DFT results

| Crystal | System | Method | Remark | Result |
|---|---|---|---|---|
| OH-terminated m-ZrO2(001) (7.5 bridging OH nm⁻²) | O atom (in C2H3O2; bonded to C, and to Zr of the surface) of reacted acetic acid (split into C2H3O2 (on Zr) and H (on O)), adsorption density 0.93 nm⁻² | r2SCAN ΔSCF on r2SCAN+rVV10 geometries | its lab check passed, but had no case like this; other products may be lower | O 1s core ionization energy (relative to the vacuum level of the surface with no adsorbate, calibrated using one experimental peak) 536.57 eV; O 1s binding energy shift relative to the substrate peak 1.55 eV; initial-state contribution to the O 1s core-level shift relative to the substrate peak 0.32 eV; relaxation contribution to the O 1s chemical shift with respect to the substrate peak 1.23 eV |
| silanol-terminated SiO2 (α-cristobalite, (101) face) with 4.9 single ≡Si–OH sites per nm² | O atom (in CH5O3Si; bonded to H and O; accepting an H bond from O, donating an H bond to O) of the adsorbed product of the step O-SiH2Me* + O3 → O-SiHMe(OOOH)* (earlier: SiH3Me binds at O-H and loses H as H2), adsorption density 0.61 nm⁻² | PBEsol ΔSCF on r2SCAN+rVV10 geometries | its lab check passed, but had no case like this; the product may have lower forms; less sure, as electrons probably drifted into a level that the hole pulls down | O 1s core ionization energy (relative to the vacuum level of the surface with no adsorbate, calibrated using one experimental peak) 539.40 eV; O 1s binding energy shift relative to the substrate peak 1.45 eV |
| bare anatase TiO2(101) | surface O atom (bonded to 2 Ti, and to Zr of the adsorbate; level with the adsorbate-free surface's top heavy atom; one of 2 alike) beside intact adsorbed ZrCl4, coverage 0.86 per nm² | HSE06 ΔSCF on r2SCAN+rVV10 geometries | its lab check passed, but had no case like this | O 1s core ionization energy (relative to the vacuum level of the surface with no adsorbate, calibrated using one experimental peak) 535.83 eV; O 1s binding energy shift relative to the substrate peak 0.18 eV |
| fluorinated (001) surface of monoclinic HfO2 with a bridging F coverage of 7.6 nm⁻² | surface O atom (bonded to 2 Hf, and to Zn of the adsorbate; 0.3 Å below the adsorbate-free surface's top heavy atom) beside intact adsorbed ZnEt2, adsorption density 0.95 nm⁻² | r2SCAN ΔSCF on r2SCAN+rVV10 geometries | its lab check passed, but had no case like this; one of several forms of this termination; the surface is metastable, as it has a lower form | O 1s core ionization energy (relative to the vacuum level of the surface with no adsorbate, calibrated using one experimental peak) 535.92 eV; O 1s binding energy shift relative to the substrate peak -0.52 eV; initial-state contribution to the O 1s core-level shift relative to the substrate peak -0.62 eV; relaxation contribution to the O 1s chemical shift with respect to the substrate peak 0.10 eV |
| hydroxylated wurtzite ZnO(0001), with 5.6 bridging OH per nm² | surface O atom (bonded to Zn, and to Cl of the adsorbate; 0.7 Å above the adsorbate-free surface's top heavy atom) beside reacted ClF3 (split into ClF2 (on O and Zn) and F (on Zn)), coverage 0.92 per nm² | PBEsol ΔSCF on r2SCAN+rVV10 geometries | its lab check passed, but had no case like this; the slab has an unscreened polarization field; the slab's own field lowers the top's lines by roughly 0.2 eV against the substrate's; other products may be lower; less sure, as electrons probably drifted into a level that the hole pulls down | O 1s core ionization energy (relative to the vacuum level of the surface with no adsorbate, calibrated using one experimental peak) 536.21 eV; O 1s binding energy shift relative to the substrate peak 2.69 eV |
| amorphous Si3N4 slab with 4.3 F/nm² and 4.3 NH/nm² on its surface | O atom (bonded to H and C, and to Si of the surface; donating an H bond to N) of intact adsorbed EtOH, adsorption density 0.86 nm⁻² | PBEsol ΔSCF on r2SCAN+rVV10 geometries | its lab check passed, but had no case like this; one small patch, and a learned potential made the glass; the surface is metastable, as it has a lower form | O 1s core ionization energy (relative to the vacuum level of the surface with no adsorbate, calibrated using one experimental peak) 538.71 eV |
| pristine surface of amorphous Al2O3 | surface O atom (bonded to 2 Al, and to Zn of the adsorbate; 0.3 Å below the adsorbate-free surface's top heavy atom) beside intact adsorbed ZnEt2, adsorption density 0.90 nm⁻² | r2SCAN ΔSCF on r2SCAN+rVV10 geometries | its lab check passed, but had no case like this; one small patch, and a learned potential made the glass; at best metastable, as a reacted form is lower; a bond of the surface opens | O 1s core ionization energy (relative to the vacuum level of the surface with no adsorbate, calibrated using one experimental peak) 536.32 eV; O 1s binding energy shift relative to the substrate peak -0.55 eV; initial-state contribution to the O 1s core-level shift relative to the substrate peak -0.21 eV; relaxation contribution to the O 1s chemical shift with respect to the substrate peak -0.34 eV |